Computed values

Q: What does DD-RSH-CAM give for Rh on Zr's site in ZrO2 in Pca21?
A: The dNN(Rh–O) at q = 0 is 1.93 angstrom, the Δr(Rh) from the lattice site, q = 0 is 0.29 angstrom, the dNN(Rh–O) at q = -1 is 1.99 angstrom, the Δr(Rh) from the lattice site, q = -1 is 0.35 angstrom, the dNN(Rh–O) at q = -2 is 2.08 angstrom and the Δr(Rh) from the lattice site, q = -2 is 0.32 angstrom.

Task: estimate the HSE06 result for a Rh dopant on an In site in bixbyite In2O3 (on the 8a site with 6 O neighbours at a mean 2.18 Å).
Answer: dNN(Rh–O) at q = +4 1.87 angstrom, Δr(Rh) from the lattice site, q = +4 0.00 angstrom, dNN(Rh–O) at q = +2 1.88 angstrom, Δr(Rh) from the lattice site, q = +2 0.00 angstrom, dNN(Rh–O) at q = +1 1.99 angstrom and Δr(Rh) from the lattice site, q = +1 0.00 angstrom

Q: What does DD-RSH-CAM give for a Rh dopant on a La site in hexagonal La2O3 in P-3m1, No. 164?
A: The dNN(Rh–O) at q = -2 is 2.06 angstrom, the Δr(Rh) from the lattice site, q = -2 is 1.24 angstrom, the dNN(Rh–O) at q = -3 is 2.09 angstrom, the Δr(Rh) from the lattice site, q = -3 is 1.22 angstrom, the dNN(Rh–O) at q = -4 is 2.05 angstrom and the Δr(Rh) from the lattice site, q = -4 is 1.32 angstrom.

Q: What does DD-RSH-CAM give for a Rh dopant on a Zn site in wurtzite ZnO?
A: The dNN(Rh–O) at q = +3 is 1.80 angstrom, the Δr(Rh) from the lattice site, q = +3 is 0.30 angstrom, the dNN(Rh–O) at q = +2 is 1.87 angstrom, the Δr(Rh) from the lattice site, q = +2 is 0.33 angstrom, the dNN(Rh–O) at q = +1 is 2.01 angstrom and the Δr(Rh) from the lattice site, q = +1 is 0.03 angstrom.